DFT results

ScGaAl2O6 in R3
functional: revPBE
mean electron effective mass: 0.42 electron masses

ZrNbSi2 in Pmmm
functional: LDA
remark: doubtful: it includes the strain energy of another functional's geometry
formation energy: -0.49 eV per atom

titanium aluminide (TiAl) in P-6m2
functional: LDA
density of states within about 0.2 eV of the Fermi level: 1.190 states/eV per atom
mean Fermi velocity: 3.026 10⁵ m/s

MnFeNi2 in Pmmm
functional: GGA-PBEsol
lattice constant a: 2.477 Å
lattice constant b: 3.534 Å
lattice constant c: 4.949 Å
density: 8.745 g/cm³
mean distance to the nearest neighbour: 2.458 Å

LaYCo4Cd4As4 in Pm
functional: r²SCAN
remark: doubtful: it includes the strain energy of another functional's geometry
formation energy: -0.22 eV per atom

B2NP in R3m
functional: r²SCAN
theoretical band gap: 0.51 eV

BaCaW2S6 in P4/mmm
functional: GGA-PBE
formation energy: -1.01 eV per atom

LiAgNi2O4 in P2/m
functional: PET-OMat-S (machine-learned potential)
lowest optical phonon at the zone centre (negative if imaginary): 50.00 cm⁻¹

Ta2NbW2C5 in R-3m, (0001) plane strained biaxially by +1.5%
functional: PET-MAD-S 1.6 (machine-learned potential)
volume: 11.0 Å³ per atom

antimony triselenide (Sb2Se3) in Pnma, (100) plane strained biaxially by +2.25%
functional: HSE06@PBE
theoretical smallest direct gap: 1.300 eV
measured: unstrained Sb2Se3 (Pnma): smallest direct gap 1.22 eV

WReO6 in P4/mmm, at the lattice parameters of WMoO6
functional: GGA-PBE
density of states within about 0.2 eV of the Fermi level: 0.168 states/eV per atom

HfTaNb2N4 in P2/m, at 10 GPa
functional: RPBE
density of states within about 0.2 eV of the Fermi level: 0.384 states/eV per atom